DFT results

With r2SCAN+rVV10, we obtain for NbSe3 (P21/m) a bandwidth of hyperbolic dispersion of 0.76 eV, a CIELAB chroma of 9, a CIELAB lightness of 65, an a* (redness/greenness) of 9, a CIELAB yellow-blue coordinate b* of -1 and a smallest principal plasma frequency ħω_p of 1.57 eV. With HSE06, we obtain for ZnTaF6 (R-3m) a calculated band gap E<sub>g</sub> of 4.77 eV. With r²SCAN, we obtain for L10 MnIr (P4/mmm) a site magnetic moment (max.) of 3.42 Bohr magnetons, a saturation magnetization of 0.00 T, an abs((N_↑ − N_↓)/(N_↑ + N_↓)) at E<sub>F</sub> of 0.0 % and a magnetic energy difference ΔE = E<sub>other</sub> − E<sub>FM</sub> (lowest-energy other order) of -184 meV per magnetic atom. With r²SCAN, we obtain for MgZnGe (F-43m) an E<sub>f</sub> of -0.09 eV per atom. With r2SCAN+rVV10, we obtain for BaSeO3 (P21/m) a density ρ of 5.14 g/cm³, a formation energy with respect to competing phases of -141 meV per atom and an atomisation energy per atom of 4.82 eV per atom. Calculations on PbTe<sub>2</sub>F<sub>10</sub> (P-4m2) with r2SCAN+rVV10 yield an average volume per atom of 15.7 Å³/atom. With PBEsol, we obtain for SrMg (Pm-3m) an electron-phonon-coupling-weighted log-average phonon energy of 10.6 meV and a product λ⟨ω²⟩ of EPC constant and mean square phonon frequency of 58 meV². With r²SCAN, we obtain for Ni4BeB4 (Immm) an E<sub>f</sub> of -0.21 eV per atom.